InAuSb (space group F-43m, #216), (110) slab, 7.1 Å film by r2SCAN → computed energy band gap 0.0 eV
Ir₂SrSi₂ (space group I4/mmm, #139), neutral Si-on-Ir antisite (SiIr), 45-atom cell by HSE06 → density of states N(E) averaged over approximately E_F ± 0.4 eV 0.270 states/eV per atom
Mo₅S₆Se₄ (space group Cm, #8), 2D sheet, 1 layer by rVV10 → cleavage energy 0.5 J m⁻²
Ge3O4 (space group Pbam), (010) surface, 16.7 Å film by HSE06 → surface energy per unit area 0.3 J m⁻²
Ag₂SrS₂ (space group I4₁/amd, #141), neutral Sr monovacancy (VSr), 30-atom cell by r2SCAN → mean outward relaxation of the nearest neighbours around the defect 0.243 Å, displacement d_max of the most displaced host atom 0.520 Å
Sn₂TiZr₂Se₁₀ (space group P3m1, #156), neutral Sn-on-Zr antisite (SnZr) (site 1 of 2), 45-atom cell by r2SCAN+D3(BJ) → mean outward relaxation of the nearest neighbours around the defect 0.024 Å, displacement d_max of the most displaced host atom 0.080 Å
Rh₂YAs₂ (space group P4/nmm, #129), (100) slab, 4.2 Å film by AM05 → computed energy band gap 0.0 eV
Hg₃TeSe₂ (space group Cmc2₁, #36) by PET-OMAD-S (machine-learned potential) → Debye temperature (elastic) 133.4 K
B2 PdAl (space group Pm-3m), Ga substituting for Pd, 1 in 16 by r2SCAN → substitution energy E_sub 2.0 eV
CdCrO₆I (space group P312, #149), (11-20) slab, 5.1 Å film by HSE06 (remark: not the ground state) → largest single-site spin moment (m_max) 0.900 Bohr magnetons
Cu₄Y (space group I4/mmm, #139) by HSE06 (remark: doubtful: it includes the strain energy of another functional's geometry) → formation enthalpy -0.1 eV per atom
In₂TlCsI₄ (space group P2/m, #10), neutral I monovacancy (VI) (next to 1 Cs, 3 In and 2 Tl), 32-atom cell, from the pure elements by HSE06 (remark: doubtful: it includes the strain energy of another functional's geometry) → defect formation energy 2.6 eV